Within DFT (r2SCAN), monoclinic Hf2SiN4 [#14] is found to have a computed E_g (direct) of 2.45 eV.
Y2ZnAs2Se [R-3m] was studied in r²SCAN+rVV10, where its computed E_g (direct) equals 0.38 eV.